At the DD-r2SCAN level, substitutional Cd on the Al site (CdAl) in wurtzite AlN (total magnetic moment 1 μB for q = 0 and 0 μB for q = -1) (remark: from an extrapolated curve; such barriers missed their lab check, and real ones can be far lower) shows a ΔE_b for hole capture, q = -1 (classical, from potential energy curves along the configuration coordinate) of 0.37 eV.
At the HSE level, substitutional Mn on the Si site (MnSi) in zinc-blende Si₀.₅Ge₀.₅ (chemically ordered alloy, total spin moment of 3 μ_B in the 0 charge state and 4 μ_B in the -1 charge state) (remark: may be a broken-symmetry spin state; from an extrapolated curve; such barriers missed their lab check, and real ones can be far lower) shows a classical electron-capture energy barrier from the crossing of the configuration-coordinate curves, initial charge 0 of 1.28 eV.
At the HISS level, interstitial Li in monoclinic HfO2 (P21/c) (net spin 1 μB at charge 0 and 0 μB at charge -1) (remark: one charge is never the lowest (negative U); such barriers missed their lab check, and real ones can be far lower) shows a classical electron-capture energy barrier from the crossing of the configuration-coordinate curves, initial charge 0 of 0.07 eV and a Marcus-theory energy barrier to electron capture, initial charge 0 of 0.07 eV.
According to r²SCAN, an O substitutional (OGe) in diamond-cubic Ge (total magnetic moment 1 μB for q = -1 and 0 μB for q = -2) (remark: it has rearranged away from the named sites; from an extrapolated curve; such barriers missed their lab check, and real ones can be far lower) has a ΔE_b for hole capture, q = -2 (classical, from potential energy curves along the configuration coordinate) of 0.27 eV.
According to DD-r2SCAN, Sb on Ga's site in InGaZnO4 (P2/m) (with its cations ordered, net spin 0 μB at charge +2 and 1 μB at charge +1) (remark: one charge is never the lowest (negative U); from an extrapolated curve; such barriers missed their lab check, and real ones can be far lower) has a classical electron-capture energy barrier from the crossing of the configuration-coordinate curves, initial charge +2 of 0.04 eV, a Marcus-theory energy barrier to electron capture, initial charge +2 of 0.06 eV and a Marcus barrier height for hole trapping at the defect with charge +1 of 0.75 eV.
According to DD-r2SCAN, substitutional Pt on the Hf site (PtHf) in monoclinic ordered Hf₀.₅Zr₀.₅O₂ (Pc, no. 7) (μ_tot(q = -1) = 1 μB, μ_tot(q = -2) = 0 μB, q = -1 in a metastable atomic configuration) (remark: such barriers missed their lab check, and real ones can be far lower) has a classical electron-capture energy barrier from the crossing of the configuration-coordinate curves, initial charge -1 of 1.16 eV and a Marcus-theory energy barrier to electron capture, initial charge -1 of 1.47 eV.
At the r²SCAN level, substitutional Ag on the Ti site (AgTi) in rutile (TiO₂) (μ_tot(q = -1) = 0 μB, μ_tot(q = -2) = 1 μB, q = -2 in a metastable atomic configuration) (remark: the spin is unsure; a lower electronic state was found; depends on the cell's size; the host also self-traps holes; such barriers missed their lab check, and real ones can be far lower) shows a ΔE_b for hole capture, q = -2 (classical, from potential energy curves along the configuration coordinate) of 0.00 eV and a Marcus barrier height for hole trapping at the defect with charge -2 of 0.01 eV.
According to DD-r2SCAN, substitutional Hg on the Ga site (HgGa) in hexagonal GaN (total magnetic moment 1 μB for q = 0 and 0 μB for q = -1) (remark: from an extrapolated curve; such barriers missed their lab check, and real ones can be far lower) has a ΔE_b for hole capture, q = -1 (classical, from potential energy curves along the configuration coordinate) of 0.25 eV.
At the HSE level, a technetium atom occupying a gallium lattice site in monoclinic Ga2O3 (gallium site having 6 oxygen neighbours, mean distance 2.00 Å, excess of spin-up over spin-down worth 3 μB at charge +1 and 2 μB at charge 0) (remark: the host also self-traps holes; such barriers missed their lab check, and real ones can be far lower) shows a ΔE_b for hole capture, q = 0 (classical, from potential energy curves along the configuration coordinate) of 2.27 eV and a Marcus barrier height for hole trapping at the defect with charge 0 of 2.16 eV.
According to DD-r2SCAN, the Rh interstitial (Rhᵢ) in β-Si₃N₄ (total magnetic moment 0 μB for q = -1 and 1 μB for q = -2) (remark: one charge is never the lowest (negative U); such barriers missed their lab check, and real ones can be far lower) has a classical electron-capture energy barrier from the crossing of the configuration-coordinate curves, initial charge -1 of 0.03 eV and a Marcus-theory energy barrier to electron capture, initial charge -1 of 0.02 eV.
At the HSE level, the Te–vacancy pair (TeSi–VSi) in diamond cubic Si (total magnetic moment 1 μB for q = +1 and 2 μB for q = 0) (remark: the spin is unsure; the carrier changes its orbital on the way; from an extrapolated curve; such barriers missed their lab check, and real ones can be far lower) shows a classical electron-capture energy barrier from the crossing of the configuration-coordinate curves, initial charge +1 of 0.22 eV and a ΔE_b for hole capture, q = 0 (classical, from potential energy curves along the configuration coordinate) of 0.11 eV.
According to r²SCAN, an O monovacancy neighboring the H interstitial (V_{O}–Hᵢ) in bixbyite In₂O₃ (μ_tot(q = +2) = 1 μB, μ_tot(q = +1) = 0 μB, q = +1 in a metastable atomic configuration) (remark: one charge is never the lowest (negative U); the pair isn't bound at some charges; such barriers missed their lab check, and real ones can be far lower) has a classical electron-capture energy barrier from the crossing of the configuration-coordinate curves, initial charge +2 of 0.05 eV.
According to HSE, substitutional Nb on the Si site (NbSi) in α-quartz SiO₂ (total magnetic moment 1 μB for q = 0 and 2 μB for q = -1) (remark: such barriers missed their lab check, and real ones can be far lower) has a classical electron-capture energy barrier from the crossing of the configuration-coordinate curves, initial charge 0 of 0.01 eV and a Marcus-theory energy barrier to electron capture, initial charge 0 of 0.01 eV.
At the DD-r2SCAN level, substitutional Ga on the Si site neighboring a C monovacancy (GaSi–VC) in 4H-SiC (P6₃mc, no. 186) (hexagonal Si site plus cubic (k) C site, M(q = +1) = 0 μ_B, M(q = 0) = 1 μ_B) (remark: from an extrapolated curve; such barriers missed their lab check, and real ones can be far lower) shows a classical electron-capture energy barrier from the crossing of the configuration-coordinate curves, initial charge +1 of 0.43 eV.
At the HISS level, substitutional Ir on the Al site (IrAl) in corundum (Al₂O₃) (total magnetic moment 1 μB for q = -1 and 2 μB for q = -2) (remark: one charge is never the lowest (negative U); the spin is unsure; such barriers missed their lab check, and real ones can be far lower) shows a classical electron-capture energy barrier from the crossing of the configuration-coordinate curves, initial charge -1 of 0.01 eV.
According to r²SCAN, substitutional Cr on the Zr site (CrZr) in baddeleyite (ZrO₂) (total magnetic moment 0 μB for q = +2 and 1 μB for q = +1) (remark: the same atoms are lower as another defect; the spin is unsure; a lower electronic state was found; the host also self-traps holes; such barriers missed their lab check, and real ones can be far lower) has a ΔE_b for hole capture, q = +1 (classical, from potential energy curves along the configuration coordinate) of 0.13 eV and a Marcus barrier height for hole trapping at the defect with charge +1 of 0.12 eV.